First-principles data

According to r2SCAN ΔSCF, an O atom (neighbours Zn at 1.98 Å (which has 4 O), Zn at 1.99 Å (4 O), Zn at 2.02 Å (4 O), In at 2.07 Å (5 O)) in low-density non-crystalline InGaZnO4 (mass density 4.75 g/cm³) (defect-free quenched configuration #5) (remark: not checked against measurements; a learned potential made the glass) has an O 1s BE shift vs. mean O BE of the defect-free film of 0.21 eV.